How well do first-principles methods describe elpasolite Cs2LiLaBr6 (Fm-3m)?

Lattice constant a. Calculations give 11.44 Å with PBE and 11.32 Å with r²SCAN. Measurements give 11.279 Å (elpasolite (cubic K2NaAlF6 type), powder X-ray diffraction) and 11.289 Å (cubic elpasolite, X-ray diffraction refinement).